Computed values

Au (space group No. 225), Ti substitutional by r²SCAN + defect scattering theory (remark: it's magnetic in only some functionals) → residual resistivity in the dilute limit 10.9 μΩ cm per at.%